isolated slab with 4 metal-atom layers built from bulk ferroelectric Pca21 Hf₀.₅Zr₀.₅O₂ in the (011) orientation, polarization along c, alternating Hf and Zr planes, 1 F⁻ adsorbed on the positive surface and as many O replaced by F on the negative surface per 37 Å² cell / r2SCAN+rVV10 (remark: not checked against measurements) / change from the bulk in the spacing between cation layers 1 and 2 (counted from the polarization's positive face) -23.8 % / change from the bulk in the spacing between cation layers 2 and 3 (counted from the polarization's positive face) 14.4 % / change from the bulk in the spacing between cation layers 3 and 4 (counted from the polarization's positive face) -12.7 %
a free-standing (011) film of 8 cation layers cut from monoclinic (P21/c) ZrO2, at +3% biaxial strain, bare / r2SCAN+rVV10 (remark: this method missed its lab check) / change from the bulk in the spacing between cation layers 1 and 2 (counted from the surface, mean of both faces) -22.2 % / change from the bulk in the spacing between cation layers 2 and 3 (counted from the surface, mean of both faces) 8.3 % / change from the bulk in the spacing between cation layers 3 and 4 (counted from the surface, mean of both faces) -5.0 % / change from the bulk in the spacing between cation layers 4 and 5 (counted from the surface, mean of both faces) 2.8 %
free-standing HfO₂ slab (parent phase: tetragonal P42/nmc, orientation: (112), cation layers: 12), indices defined for lattice constants 3.6, 3.6, 5.2 Å, nothing adsorbed, not allowed to lower its symmetry / r2SCAN+rVV10 (remark: this method missed its lab check; keeps its phase only while its symmetry is held) / change from the bulk in the spacing between cation layers 1 and 2 (counted from the surface, mean of both faces) -24.4 % / change from the bulk in the spacing between cation layers 2 and 3 (counted from the surface, mean of both faces) 15.5 % / change from the bulk in the spacing between cation layers 3 and 4 (counted from the surface, mean of both faces) -6.7 % / change from the bulk in the spacing between cation layers 4 and 5 (counted from the surface, mean of both faces) 2.3 % / change from the bulk in the spacing between cation layers 5 and 6 (counted from the surface, mean of both faces) -0.8 % / change from the bulk in the spacing between cation layers 6 and 7 (counted from the surface, mean of both faces) 0.3 %